Computed values

Crystal  Symmetry  Method  Result
V6GaSb  Pm-3  HSE  volume 14 Å^3/atom
Na$_3$H$_2$At  I4/mmm  GGA-PBEsol  lowest q = 0 optical phonon frequency ν$_{opt}$ (minus sign if imaginary) 61.83 cm-1; average ε$_∞$ 3.847; direction-averaged n(0) 1.961; extraordinary minus ordinary refractive index 0.019
La$_4$Ba$_2$S$_5$O$_3$  Cm  r²SCAN+D4  average ε$_∞$ 4.513; direction-averaged n(0) 2.124
LiNaTe  P4/nmm  GGA-PBEsol  volumetric mass density 3.553 g cm⁻³; average distance from each atom to its closest neighbor 2.903 Å; lattice parameter a 4.490 Å; lattice parameter c 7.305 Å; ⟨d$_{NN}$⟩ (Na site, 9-fold coordination) 3.309 Å